Simulation summary

crystal & case & method & remark & ⁶⁷Zn quadrupole coupling constant (C_Q) [MHz] \\
\hline
amorphous gallium-zinc oxide (1:5 Ga:Zn) & Zn atom (bonded to 4 O; 3.42 Å from the defect) at an O vacancy (charge +2; the missing O was bonded to 2 Ga and 1 Zn; nearest metals Ga at 2.1 Å, Zn at 2.6 Å, Zn at 3.0 Å, Ga at 3.3 Å and Zn at 3.4 Å) & HSE06 on r2SCAN geometries & such values missed their lab check; a learned potential made the glass; the sign means little, as η is near 1 & -10.7 \\